{"formula": "reactant complex of the gas-phase protolysis CuCl + HN(CH3)2 → Cu(N(CH3)2) + HCl", "case": "singlet spin state", "xc": "PW6B95-D3(BJ)//ωB97X-D3(BJ)", "remark": "not checked against measurements", "enthalpy at 298 K relative to the separated reactants [kJ/mol]": -163.3}
{"formula": "post-reaction complex of the gas-phase protolysis TiCl4 + N2H4 → Ti(NH2NH)Cl3 + HCl", "case": "singlet spin state", "xc": "ωB97M-V//ωB97X-D3(BJ)", "remark": "not checked against measurements", "enthalpy at 298 K relative to the separated reactants [kJ/mol]": -17.9}
{"formula": "product complex of the gas-phase reaction Hf(MeCp)2(CH3)2 + HOSiH2OSiH2OH → Hf(OSiH2OSiH2OH)(MeCp)(CH3)2 + MeCpH", "case": "singlet; second reactant: a molecular model of a pair of neighbouring silanols; surface modeled: silica; MeCpH: 1-methylcyclopentadiene", "xc": "ωB97M-V//ωB97X-D3(BJ)", "remark": "not checked against measurements", "enthalpy at 298 K relative to the separated reactants [kJ/mol]": -58.6}
{"formula": "product complex (PC) for the ligand exchange Ta(CH3)3Cl2(g) + BH3(g) → TaH(CH3)2Cl2(g) + BH2CH3(g)", "case": "singlet spin state", "xc": "ωB97M-V//ωB97X-D3(BJ)", "remark": "not checked against measurements", "enthalpy at 298 K relative to the separated reactants [kJ/mol]": -146.6}